Calculated properties

crystal; space group; system; functional; remark; result
AlGaInAsSb2; #8; -; DFT-PBE; -; Ga2AlAsSb2–In2AlAsSb2 mixing energy (Cm endmembers as reference) -4.886 meV per atom
Ge2CO2; #119; two-dimensional structure, N = 2 layers; PBE+D3; doubtful; hole effective mass (harmonic mean over directions) 0.612 mₑ
NbMoN2; P-6m2; neutral Mo-on-Nb antisite, 48-atom cell, from the pure elements; DFT-PBEsol; -; E_form 1.67 eV
PbSnS2; R-3m; (10-10) surface, 7.1 Å film; DFT-PBE; doubtful: it includes the strain energy of another functional's geometry; specific surface energy 0.34 J/m²
La3CuGeSe7; P63; neutral Ge-on-Se antisite (site 1 of 3), 24-atom cell, from the pure elements; PBE+D3(BJ); doubtful: it includes the strain energy of another functional's geometry; E_form 3.01 eV
W2VSiGe5; #8; -; MACE-MPA-0 (machine-learned potential); -; "polycrystalline shear modulus in the Voigt-Reuss-Hill approximation 128.3 GPa; VRH Young's modulus 304.0 GPa; highest Gamma-point phonon wavenumber of the calculated cell 298.9 cm⁻¹; VW2Si6–VW2Ge6 mixing energy (C2/m endmembers as reference) 10.90 meV per atom; Poisson's ratio (Voigt–Reuss–Hill average) 0.184; polycrystalline longitudinal elastic wave velocity v_l 5.745 km s⁻¹"
frohbergite (iron ditelluride); -; (001) slab, 7.7 Å thick layer; SevenNet-0 (machine-learned potential); -; specific surface energy 0.86 J/m²
platinum digermanide(010) surface; #58; 9.3 Å thick layer; optB88-vdW; -; specific surface energy 1.19 J/m²
SnFe3(0001) surface; #194; 4.3 Å thick layer; SevenNet-0 (machine-learned potential); -; specific surface energy 1.32 J/m²
wurtzite cadmium telluride(11-20) surface; #186; 4.7 Å thick layer; PET-OMat-S+D3(BJ) (machine-learned potential); -; specific surface energy 0.31 J/m²
In4ZnCdO8; #119; N-on-O substitution (next to 3 In and 1 Zn), on 1 of 16 sublattice sites; TPSS; -; "total spin moment per cell 1 μB; largest local magnetic moment (spin contribution) 0.493 μB"
Zn2CdMg2S5(11-20) surface; #160; 3.9 Å thick layer; HSEsol; -; calculated energy band gap 3.59 eV
Nb2ZrCN2; #139; -; MACE-MPA-0 (machine-learned potential); -; V/N 11.7 Å^3/atom
Al3N2As; #8; S-on-As substitution, on 1 of 5 sublattice sites; SevenNet-l3i5 (machine-learned potential); -; ΔE_sub -1.24 eV
titanium monosilicide; -; film with its surfaces parallel to the (100) planes, ca. 7 Å thick, outermost titanium exchanged for tantalum; DFT-PBEsol; -; calculated energy band gap 0.00 eV
MoW2; -; film with its surfaces parallel to the (001) planes, ca. 14 Å thick, outermost tungsten exchanged for niobium; DFT-PBE; -; calculated energy band gap 0.00 eV
NiPtTe2(10-10) surface; #164; 14.5 Å thick layer; optB88-vdW; -; E_vac − E_F 4.76 eV
BiScSe2Te; R3m; sheet, 3 layers; PBE+D3(BJ); -; cleaving energy 0.56 J/m²
Zn6SeTe5; P3m1; neutral Te vacancy (site 1 of 5), 36-atom cell, from the pure elements; PET-OMat-S+D3(BJ) (machine-learned potential); -; E_form 3.11 eV
InAu2Sc; -; film with its surfaces parallel to the (110) planes, ca. 7 Å thick, outermost gold exchanged for lithium; AM05; doubtful; density of states within about 0.2 eV of the Fermi energy 0.837 states/eV per atom
GeSi2C2Sn; P3m1; N substituting for C (next to 4 Si), 1 in 8; PET-OMat-S (machine-learned potential); -; ΔE_sub -1.10 eV
MgCd2ZnS4; P3m1; (11-20) surface, 10.0 Å film; PET-OMAD-S (machine-learned potential); -; specific surface energy 0.40 J/m²
rock-salt lead telluride; -; neutral Te-on-Pb antisite defect, 32-atom host supercell; DFT-PBEsol; -; "average outward relaxation of the first-neighbor shell around the defect -0.005 Å; largest displacement magnitude among host-lattice atoms 0.014 Å"
Fe2PtNi9; P-3m1; -; DFT-PBE; -; lowest zone-center optical phonon frequency (negative if imaginary) 96.61 cm⁻¹
NbTaNa2O6; #146; Zr-on-Ta substitution, on 1 of 4 sublattice sites; vdW-DF-cx; -; "total spin moment per cell 0.999 μB; largest local magnetic moment (spin contribution) 0.100 μB"
tungsten; -; film with its surfaces parallel to the (110) planes, ca. 13 Å thick, outermost tungsten exchanged for silver; DFT-PBE; -; E_vac − E_F 4.49 eV
NbTiB4; #191; neutral vacancy on the Nb sublattice, 24-atom supercell, referenced to the pure elements; DFT-r2SCAN; -; E_form 3.03 eV
Al2Ga2InAs5; #8; -; AM05; -; conduction-band effective mass 0.04 mₑ
rutile vanadium dioxide(100) surface; #136; 11.5 Å thick layer; DFT-PBE; -; specific surface energy 0.45 J/m²
kawazulite (Bi2Te2Se); -; two-dimensional structure, N = 3 layers; vdW-DF2; -; CBM depth below vacuum 5.01 eV
Al5GaSb6; Cm; (010) surface, 13.2 Å film; PET-OMat-S (machine-learned potential); -; specific surface energy 0.55 J/m²
bismuth telluride; -; S-on-Te substitution (6-fold site) in a sheet, on 1 of 21 sublattice sites; DFT-PBE; -; IP 5.43 eV